According to WC, FePt4Ni4 [I4/mmm, tetragonal] (remark: doubtful: it includes the strain energy of another functional's geometry) has a formation enthalpy of -0.13 eV atom⁻¹. At the rVV10+SOC level, YSc2Ti3Pt3 [Amm2, orthorhombic] shows a formation enthalpy of -0.80 eV atom⁻¹. At the r2SCAN+SOC level, Ba4CuAu2 [C2/m, monoclinic] (remark: doubtful: it includes the strain energy of another functional's geometry) shows a formation enthalpy of -0.43 eV atom⁻¹. At the optPBE-vdW level, Ca3Pt2Au [Cmmm, orthorhombic] (remark: doubtful: it includes the strain energy of another functional's geometry) shows a formation enthalpy of -0.97 eV atom⁻¹. At the HSE06 level, BaNiZnAs2 [I-4m2, tetragonal] (remark: doubtful: it includes the strain energy of another functional's geometry) shows a formation enthalpy of -0.65 eV atom⁻¹. According to SevenNet-l3i5 (machine-learned potential), Ca5MgS6 [C2/m, monoclinic] has a formation enthalpy of -2.01 eV atom⁻¹. At the PET-OMat-S (machine-learned potential) level, SnHgMg2S3Te [Imm2] shows a formation enthalpy of -0.67 eV atom⁻¹. At the BEEF-vdW level, AgCuAu2Sn2 [Cmme, orthorhombic] (remark: doubtful: it includes the strain energy of another functional's geometry) shows a formation enthalpy of -0.03 eV atom⁻¹. At the PBEsol level, Ir7NiGe4 [C2/m, monoclinic] shows a formation enthalpy of -0.12 eV atom⁻¹. According to BEEF-vdW, Co3NiCu3 [Imm2, orthorhombic] (remark: doubtful: it includes the strain energy of another functional's geometry) has a formation enthalpy of 0.08 eV atom⁻¹. According to PBEsol, LaZn2GeC [Cmcm, orthorhombic] has a formation enthalpy of -0.10 eV atom⁻¹. According to PET-OMAD-S (machine-learned potential), W3Ta2MoAl2 [Pm, monoclinic] has a formation enthalpy of -0.13 eV atom⁻¹.